First-principles data

1. triclinic NiGaO$_3$ [#2]: r2SCAN+U shifted to the HSE06 gap theoretical onset above band gap 0.04 eV, onset of direct absorption at 10 per μm 2.45 eV, direct absorption at 589 nm 0.00 per μm, efficiency of an ideal solar cell 0.5 μm thick by direct absorption 18.2 %
2. orthorhombic AuScSnSeS$_2$ [#63]: r2SCAN shifted to the HSE06 gap theoretical onset above band gap 1.03 eV, onset of direct absorption at 10 per μm 1.90 eV, direct absorption at 589 nm 24 per μm, efficiency of an ideal solar cell 0.5 μm thick by direct absorption 8.3 %
3. trigonal ordered Cs$_{0.5}$K$_{0.5}$Se$_{0.5}$S$_{0.5}$ [#156]: r2SCAN+rVV10 shifted to the HSE06 gap theoretical onset above band gap 0.42 eV, onset of direct absorption at 10 per μm 4.10 eV, direct absorption at 589 nm 0.00 per μm, efficiency of an ideal solar cell 0.5 μm thick by direct absorption 8.1 %
4. triclinic C$_{10}$H$_{14}$N$_2$O$_4$ [#2]: r2SCAN+rVV10 shifted to the HSE06 gap theoretical onset above band gap 0.20 eV, onset of direct absorption at 10 per μm 2.80 eV, direct absorption at 589 nm 0.00 per μm, efficiency of an ideal solar cell 0.5 μm thick by direct absorption 15.0 %
5. monoclinic Ba$_2$LaOsO$_6$ [#12]: r2SCAN shifted to the HSE06 gap theoretical onset above band gap 0.71 eV, onset of direct absorption at 10 per μm 2.93 eV, direct absorption at 589 nm 0.00 per μm, efficiency of an ideal solar cell 0.5 μm thick by direct absorption 5.2 %
6. monoclinic Hg$_2$CdS$_3$ [#9]: r2SCAN+rVV10 shifted to the HSE06 gap theoretical onset above band gap 0.02 eV, onset of direct absorption at 10 per μm 2.23 eV, direct absorption at 589 nm 9.3 per μm, efficiency of an ideal solar cell 0.5 μm thick by direct absorption 30.2 %
7. P2S5 [C2/c]: r2SCAN+rVV10 shifted to the HSE06 gap theoretical onset above band gap 0.18 eV, onset of direct absorption at 10 per μm 3.03 eV, direct absorption at 589 nm 0.00 per μm, efficiency of an ideal solar cell 0.5 μm thick by direct absorption 8.9 %
8. tetragonal Zn$_3$MnFe$_8$O$_{16}$ [#115]: r2SCAN+U shifted to the HSE06 gap theoretical onset above band gap 0.32 eV, onset of direct absorption at 10 per μm 3.09 eV, direct absorption at 589 nm 0.00 per μm, efficiency of an ideal solar cell 0.5 μm thick by direct absorption 9.5 %
9. K2IrTe3O12 [C2/m]: r2SCAN shifted to the HSE06 gap theoretical onset above band gap 0.23 eV, onset of direct absorption at 10 per μm 2.37 eV, direct absorption at 589 nm 2.7 per μm, efficiency of an ideal solar cell 0.5 μm thick by direct absorption 21.1 %
10. monoclinic Bi$_2$MnSe$_4$ [#12]: r2SCAN+rVV10 shifted to the HSE06 gap theoretical onset above band gap 0.39 eV, onset of direct absorption at 10 per μm 2.08 eV, direct absorption at 589 nm 11 per μm, efficiency of an ideal solar cell 0.5 μm thick by direct absorption 19.8 %
11. triclinic BiFeO(AsO$_4$) [#2]: r2SCAN+U shifted to the HSE06 gap theoretical onset above band gap 0.65 eV, onset of direct absorption at 10 per μm 4.65 eV, direct absorption at 589 nm 0.00 per μm, efficiency of an ideal solar cell 0.5 μm thick by direct absorption 3.5 %
12. Y2MnSbO7 [Imma]: r2SCAN+U shifted to the HSE06 gap theoretical onset above band gap 0.75 eV, onset of direct absorption at 10 per μm 3.98 eV, direct absorption at 589 nm 0.027 per μm, efficiency of an ideal solar cell 0.5 μm thick by direct absorption 7.8 %
13. monoclinic K$_2$Li$_2$PaS$_4$ [#12]: r2SCAN shifted to the HSE06 gap theoretical onset above band gap 0.34 eV, onset of direct absorption at 10 per μm 4.91 eV, direct absorption at 589 nm 0.00 per μm, efficiency of an ideal solar cell 0.5 μm thick by direct absorption 7.5 %
14. tetragonal Nb$_2$Co$_2$GaSb [#122]: r2SCAN shifted to the HSE06 gap theoretical onset above band gap 0.36 eV, onset of direct absorption at 10 per μm 1.96 eV, direct absorption at 589 nm 17 per μm, efficiency of an ideal solar cell 0.5 μm thick by direct absorption 24.7 %
15. PbBi2Po2S2 [R-3m]: r2SCAN+rVV10 shifted to the HSE06 gap theoretical onset above band gap 0.51 eV, onset of direct absorption at 10 per μm 1.52 eV, direct absorption at 589 nm 47 per μm, efficiency of an ideal solar cell 0.5 μm thick by direct absorption 12.0 %
16. Be2Ge2As3P [C2]: r2SCAN shifted to the HSE06 gap theoretical onset above band gap 1.16 eV, onset of direct absorption at 10 per μm 2.66 eV, direct absorption at 589 nm 0.047 per μm, efficiency of an ideal solar cell 0.5 μm thick by direct absorption 6.9 %
17. orthorhombic Tl$_5$PS$_4$Br$_2$ [#38]: r2SCAN+rVV10 shifted to the HSE06 gap theoretical onset above band gap 0.50 eV, onset of direct absorption at 10 per μm 3.11 eV, direct absorption at 589 nm 0.12 per μm, efficiency of an ideal solar cell 0.5 μm thick by direct absorption 12.7 %
18. monoclinic KTlGeSe$_3$ [#12]: r2SCAN+rVV10 shifted to the HSE06 gap theoretical onset above band gap 0.39 eV, onset of direct absorption at 10 per μm 2.53 eV, direct absorption at 589 nm 0.00 per μm, efficiency of an ideal solar cell 0.5 μm thick by direct absorption 14.0 %
19. Rb2KRuF6 [C2/m]: r2SCAN shifted to the HSE06 gap theoretical onset above band gap 4.47 eV, onset of direct absorption at 10 per μm 7.46 eV, direct absorption at 589 nm 0.00 per μm, efficiency of an ideal solar cell 0.5 μm thick by direct absorption 0.2 %
20. trigonal AgMnIO$_6$ [#149]: r2SCAN shifted to the HSE06 gap theoretical onset above band gap 0.46 eV, onset of direct absorption at 10 per μm 2.68 eV, direct absorption at 589 nm 0.012 per μm, efficiency of an ideal solar cell 0.5 μm thick by direct absorption 11.6 %
21. FrY2CuS4 [Cmcm]: r2SCAN shifted to the HSE06 gap theoretical onset above band gap 1.36 eV, onset of direct absorption at 10 per μm 3.52 eV, direct absorption at 589 nm 0.40 per μm, efficiency of an ideal solar cell 0.5 μm thick by direct absorption 9.8 %
22. YNbPt2Sn2 [Pmn21]: r2SCAN shifted to the HSE06 gap theoretical onset above band gap 0.60 eV, onset of direct absorption at 10 per μm 1.77 eV, direct absorption at 589 nm 43 per μm, efficiency of an ideal solar cell 0.5 μm thick by direct absorption 17.3 %
23. tetragonal KMnP [#129]: r2SCAN+rVV10 shifted to the HSE06 gap theoretical onset above band gap 0.03 eV, onset of direct absorption at 10 per μm 2.57 eV, direct absorption at 589 nm 0.00 per μm, efficiency of an ideal solar cell 0.5 μm thick by direct absorption 19.1 %
24. trigonal K$_2$FeS$_2$F [#164]: r2SCAN shifted to the HSE06 gap theoretical onset above band gap 0.05 eV, onset of direct absorption at 10 per μm 2.06 eV, efficiency of an ideal solar cell 0.5 μm thick by direct absorption 21.6 %